Simulation summary

compound, method, remark, log10 of the desorption rate constant in s⁻¹ (200 °C), log10 of the desorption rate constant in s⁻¹ (300 °C), log10 of the desorption rate constant in s⁻¹ (400 °C)
Al(N(CH3)2)Cl2/NiAl(100) (Al-terminated), detailed balance with unit sticking on rev-vdW-DF2, this method missed its lab check on binding energies, -13.7, -8.2, -4.3
AlF2I(ads) on Ni2Al3(10-11) with Al termination, detailed balance with unit sticking on RPBE//rev-vdW-DF2, the same calculation in rev-vdW-DF2 missed its lab check on binding energies, -3.7, -0.1, 2.3